At the DFT (LDA) level, the (100) orthorhombic ordered Zr0.5Ti0.5Si surface (Pmn2_1) (5.6 Å slab) shows a work function Φ of 4.12 eV. According to rev-vdW-DF2, a sheet of MgNSe3 (R-3) (2 layers) has a DOS within ~0.2 eV of EF of 0.193 states/eV per atom. According to DFT (LDA), a thin film exposing the (001) face of LiZn (ca. 7 Å thick, outermost lithium exchanged for silver) (remark: doubtful) has a DOS within ~0.2 eV of EF of 0.385 states/eV per atom. At the PBE0 level, neutral Se_i in trigonal ordered ZnSe0.5Te0.5 (P3m1) (36-atom host supercell) shows a calculated largest energy gap near the Fermi level of 2.386 eV and a calculated ε(lowest unoccupied) − ε(highest occupied) of 2.386 eV. In the lab, undoped ZnSe0.5Te0.5 (alloy, F-43m) shows a band gap of 2.12 eV. At the DFT-PBEsol level, the (001) surface of FeB-type HfSi (Pnma) (7.8 Å film) shows a work function Φ of 4.23 eV. According to PW91+U, orthorhombic YBa2Cu3O7 (Pmmm) has a DOS within ~0.4 eV of EF of 0.296 states/eV per atom. According to DFT-PBEsol, the (001) NaCl-type KI surface (17.5 Å slab) has an ionization potential (IP) of 5.72 eV. In the lab, KI (Fm-3m) shows an ionisation energy of 7 eV (approximate intrinsic photoelectric threshold, photoemission threshold). According to DFT-PBEsol, the (010) orthorhombic WRuO4 surface (Cmmm) (6.8 Å slab) has a work function Φ of 5.52 eV. At the RPBE level, a neutral Sn-on-Si antisite (next to 3 Si and 1 Sn) in SnSi2 (C2/m) (36-atom cell, Sn-rich) (remark: doubtful: it includes the strain energy of another functional's geometry) shows an E_form of 0.51 eV. At the PET-MAD-S 1.6 (machine-learned potential) level, neutral C_i in hexagonal YSi2 (Y-rich limit, 24-atom supercell) shows an E_form of 1.60 eV. At the PBE+D3(BJ) level, a two-dimensional structure of monoclinic ZrSnSSe3 (Cm) (1L) shows a mean NN distance of 2.630 Å, a vertical distance between the top and bottom atoms of 3.543 Å, a lattice parameter a of 3.762 Å and a cell length b of 13.01 Å. At the DFT-r2SCAN level, a two-dimensional structure of hexagonal WSeTe (P6_3mc) (1L) (remark: doubtful) shows an ionization potential (IP) of 5.47 eV. At the DFT-PBEsol level, the (11-20) surface of NaBiTe2 (R3m) (5.2 Å film) shows a mean NN distance of 2.878 Å, an extent of the slab's atomic coordinates along the surface normal of 3.708 Å and a shortest interatomic contact of 2.774 Å. At the PET-MAD-S 1.6 (machine-learned potential) level, the (11-20) trigonal ordered Ga0.5Al0.5P surface (P3m1) (7.7 Å slab) shows a surface energy σ of 0.85 J/m2. At the DFT-PBE level, trigonal MgBe3O4 (P3m1) shows a volume per atom of 8.3 Å³ per atom. At the DFT-PBE level, the (110) B2 LaZn surface (10.6 Å slab) shows a surface energy σ of 0.77 J/m2. At the DFT-PBEsol level, Ru2PtNi (Pmmm) shows an E_form of 0.12 eV atom⁻¹. At the DFT-PBE level, monoclinic Mg2SiGeO6 (Cm) shows a hole effective mass (harmonic mean over directions) of 3.024 m_0 and an energy of mixing ΔE_mix (reference states: MgGeO3 and MgSiO3, both in space group C2/m) of 13.46 meV/atom. At the DFT-PBEsol level, the (11-20) surface of Al2AsSb (P3m1) (6.3 Å film) shows an ionization potential (IP) of 5.11 eV. According to WC, a two-dimensional structure of monoclinic HfTiS2Se2 (P2/m) (layer count 2) has an ionization potential (IP) of 5.59 eV. At the DFT-PBE level, rhombohedral TiHfCN (R3m) shows a DOS within ~0.2 eV of EF of 0.308 states/eV per atom and a mean carrier speed at the Fermi energy of 6.408 10⁵ m/s. At the DFT-PBEsol level, CuPt-ordered InAs0.5Sb0.5 shows an E_form of -0.11 eV atom⁻¹. According to PBE+D3(BJ), Ga substituting for Zn (site 4 of 6) in Zn6S5Se (P3m1) (1 in 18) has a substitution energy of 1.55 eV. According to DFT (LDA), cubic PbNbO3 (Pm-3m) has a compression modulus of 214 GPa.